| compound | symmetry | system | theory | remark | result |
|---|---|---|---|---|---|
| HfO2 | Pca21 | N on O's site next to Y on Hf's site, in its lowest form at each charge | DFT-r2SCAN | not checked against measurements | trace of the relaxation volume tensor for q = +2, E_F at the VBM 12.1 Å^3; defect relaxation volume in charge state +2 at E_F = E_CBM 15.7 Å^3; sensitivity of the defect formation energy to biaxial tensile strain in the (001) plane, charge state +2, electron chemical potential at the VBM -260 meV/%; slope of defect formation energy vs. tensile strain, uniaxial stress along [100], charge +2, Fermi level at the valence band edge -48 meV/% |
| Ge-I | - | Se_{Ge}, most stable configuration of each charge state | DFT-r2SCAN | - | trace of the relaxation volume tensor for q = +1, E_F at the VBM 11.9 Å^3; defect relaxation volume in charge state +1 at E_F = E_CBM 19.4 Å^3; sensitivity of the defect formation energy to biaxial tensile strain in the (001) plane, charge state +1, electron chemical potential at the VBM -70 meV/%; slope of defect formation energy vs. tensile strain, uniaxial stress along [110], charge +1, Fermi level at the valence band edge -34 meV/% |
| sinoite (Si2N2O) | - | Cl_{i}, most stable configuration on the diffusion path | DFT-HSE06 | not checked against measurements | trace of the relaxation volume tensor for q = +1, E_F at the VBM 5.7 Å^3; defect relaxation volume in charge state +1 at E_F = E_CBM 15.0 Å^3 |
| 4H-SiC | P6_3mc | Al_{Si}–Sc_{Si}, most stable configuration of each charge state | DD-r2SCAN | the spin is unsure; not checked against measurements | defect relaxation volume for q = 0 12.3 Å^3; biaxial strain coefficient of the formation energy, (001) plane, tensile strain positive, charge state q = 0 -399 meV/%; strain sensitivity of the defect formation energy under [100] uniaxial tensile stress, signed minimum over orientations (q = 0) -160 meV/%; strain derivative of the defect formation energy for uniaxial stress along [100] (tensile strain positive), charge state 0, maximum over defect orientations -158 meV/% |
| wurtzite BeO | - | Sb_{i}, most stable configuration on the diffusion path | DFT-HSE06 | a rival form or path lies close; not checked against measurements | trace of the relaxation volume tensor for q = -1, E_F at the VBM 36.1 Å^3; defect relaxation volume in charge state -1 at E_F = E_CBM 28.0 Å^3 |
| MgO | Fm-3m | F on O's site next to Ga on Mg's site, in its lowest form at each charge | DFT-r2SCAN | the pair may not be bound; not checked against measurements | trace of the relaxation volume tensor for q = +2, E_F at the VBM 4.0 Å^3; defect relaxation volume in charge state +2 at E_F = E_CBM 23.6 Å^3; biaxial strain coefficient of the defect formation energy ((001) plane, tensile positive), lowest value over all orientations, charge state +2, Fermi energy at the valence-band edge -71 meV/%; largest (most positive) strain derivative of the formation energy among defect orientations, (001) biaxial tension, charge state +2, Fermi level at the valence band maximum -31 meV/%; strain derivative of the defect formation energy for uniaxial stress along [110] (tensile strain positive), charge state +2, E_F at the VBM, minimum over defect orientations -34 meV/%; maximum strain derivative of the defect formation energy over orientations, uniaxial tension along [110], charge state +2, Fermi level at the VBM -15 meV/% |
| ordered Hf0.5Zr0.5O2 | Pc | C_{O}–Ti_{Hf}, ordered alloy, lowest-energy configuration for each charge state | DFT-r2SCAN | not checked against measurements | trace of the relaxation volume tensor for q = +2, E_F at the VBM 0.2 Å^3; defect relaxation volume in charge state +2 at E_F = E_CBM 4.3 Å^3; sensitivity of the defect formation energy to biaxial tensile strain in the (001) plane, charge state +2, electron chemical potential at the VBM -4 meV/%; slope of defect formation energy vs. tensile strain, uniaxial stress along [100], charge +2, Fermi level at the valence band edge 14 meV/% |
| diamond cubic Si | - | In_{Si}–Se_{Si}, most stable configuration of each charge state | DD-r2SCAN | - | trace of the relaxation volume tensor for q = +1, E_F at the VBM 16.0 Å^3; defect relaxation volume in charge state +1 at E_F = E_CBM 13.2 Å^3; sensitivity of the defect formation energy to biaxial tensile strain in the (001) plane, charge state +1, electron chemical potential at the VBM -125 meV/%; strain derivative of the defect formation energy for uniaxial stress along [110] (tensile strain positive), charge state +1, E_F at the VBM, minimum over defect orientations -63 meV/%; maximum strain derivative of the defect formation energy over orientations, uniaxial tension along [110], charge state +1, Fermi level at the VBM -53 meV/% |
| wurtzite ZnO | P63mc | Rh on Zn's site, in its lowest form at each charge | DFT-HSE06 | not checked against measurements | trace of the relaxation volume tensor for q = +2, E_F at the VBM 10.3 Å^3; defect relaxation volume in charge state +2 at E_F = E_CBM 15.5 Å^3; sensitivity of the defect formation energy to biaxial tensile strain in the (001) plane, charge state +2, electron chemical potential at the VBM -177 meV/%; strain derivative of the defect formation energy for uniaxial stress along [100] (tensile strain positive), charge state +2, E_F at the VBM, minimum over defect orientations -89 meV/%; maximum strain derivative of the defect formation energy over orientations, uniaxial tension along [100], charge state +2, Fermi level at the VBM -31 meV/% |
| hexagonal GeO2 | - | Sn_{i}, most stable configuration on the diffusion path | DFT-HSE06 | not checked against measurements | trace of the relaxation volume tensor for q = +2, E_F at the VBM 24.1 Å^3; defect relaxation volume in charge state +2 at E_F = E_CBM 42.1 Å^3 |
| rutile SnO2 | P42/mnm | Au on Sn's site, in its lowest form at each charge | DFT-r2SCAN | not checked against measurements | defect relaxation volume for q = 0 0.0 Å^3 |
| monoclinic ZrO2 | - | Ga_{Zr}–v_{O}, most stable configuration of each charge state | DD-r2SCAN | not checked against measurements | trace of the relaxation volume tensor for q = +1, E_F at the VBM -4.0 Å^3; defect relaxation volume in charge state +1 at E_F = E_CBM -3.7 Å^3; sensitivity of the defect formation energy to biaxial tensile strain in the (001) plane, charge state +1, electron chemical potential at the VBM 146 meV/%; slope of defect formation energy vs. tensile strain, uniaxial stress along [100], charge +1, Fermi level at the valence band edge 43 meV/% |
| wurtzite AlN | - | Ga_{Al}–Si_{Al}, most stable configuration of each charge state | DD-r2SCAN | not checked against measurements | trace of the relaxation volume tensor for q = -1, E_F at the VBM 6.0 Å^3; defect relaxation volume in charge state -1 at E_F = E_CBM -1.0 Å^3; sensitivity of the defect formation energy to biaxial tensile strain in the (001) plane, charge state -1, electron chemical potential at the VBM -127 meV/%; strain derivative of the defect formation energy for uniaxial stress along [100] (tensile strain positive), charge state -1, E_F at the VBM, minimum over defect orientations -49 meV/%; maximum strain derivative of the defect formation energy over orientations, uniaxial tension along [100], charge state -1, Fermi level at the VBM -38 meV/% |
| quartz (SiO2) | P3_221 | Hf_{Si}–v_{Si}, most stable configuration of each charge state | DFT-r2SCAN | depends on the cell's size; not checked against measurements | defect relaxation volume for q = 0 3.4 Å^3; biaxial strain coefficient of the formation energy, (001) plane, tensile strain positive, charge state q = 0 -62 meV/%; strain sensitivity of the defect formation energy under [100] uniaxial tensile stress, signed minimum over orientations (q = 0) -52 meV/%; strain derivative of the defect formation energy for uniaxial stress along [100] (tensile strain positive), charge state 0, maximum over defect orientations -7 meV/% |
| fluorite CaF2 | - | Ag_{i}, most stable configuration on the diffusion path | DFT-HSE06 | depends on the cell's size; not checked against measurements | trace of the relaxation volume tensor for q = +1, E_F at the VBM 17.6 Å^3; defect relaxation volume in charge state +1 at E_F = E_CBM 29.8 Å^3 |
| alpha-Al2O3 | - | Ca_{Al}–Mg_{Al}, most stable configuration of each charge state | DD-r2SCAN | not checked against measurements | trace of the relaxation volume tensor for q = -1, E_F at the VBM 16.1 Å^3; defect relaxation volume in charge state -1 at E_F = E_CBM 8.1 Å^3 |